DFT results

Compound  System  Theory  Remark  Result
interstitial F in non-crystalline Ga-Zn oxide of metal ratio Ga:Zn = 2:1  mean over sites  DD-PBE0 + transition-state theory with r2SCAN prefactors  a learned potential made the glass; not checked against measurements; a lower hop is often missed; one hop doesn't show how mobile it is; leaves out hops that are too fast for the theory, which lowers the mean  log10 of the lowest-barrier hop's rate per second (charge -1, F moves to another place, at 100 °C) 2.1; log10 of the lowest-barrier hop's rate per second (charge -1, F moves to another place, at 250 °C) 5.0; log10 of the lowest-barrier hop's rate per second (charge -1, F moves to another place, at 400 °C) 6.7
H interstitial in 1:4:1 (In:Ga:Zn) amorphous In-Ga-Zn oxide  mean over sites  HISS + transition-state theory with r2SCAN prefactors  a learned potential made the glass; not checked against measurements; in r2SCAN it would probably ionise first at some sites  log10 of the lowest-barrier hop's rate per second (charge -1, H moves among the metals, at 100 °C) -0.4
interstitial H in amorphous In-Ge oxide (In:Ge = 5:1)  mean over sites  HISS + transition-state theory with r2SCAN prefactors  a learned potential made the glass; not checked against measurements  log10 of the lowest-barrier hop's rate per second (charge +1, the proton moves to another O, at 100 °C) 4.2; log10 of the lowest-barrier hop's rate per second (charge +1, the proton moves to another O, at 250 °C) 6.6
interstitial H in amorphous In-La oxide (In:La = 5:1)  mean over sites  HSE06 + transition-state theory with r2SCAN prefactors  a learned potential made the glass; not checked against measurements; a larger cell would probably lower r2SCAN's barrier at some sites  log10 of the lowest-barrier hop's rate per second (charge -1, from H on metal to a hydroxyl, at 100 °C) -0.7; log10 of the lowest-barrier hop's rate per second (charge -1, from H on metal to a hydroxyl, at 250 °C) 3.2; log10 of the lowest-barrier hop's rate per second (charge -1, from H on metal to a hydroxyl, at 400 °C) 5.4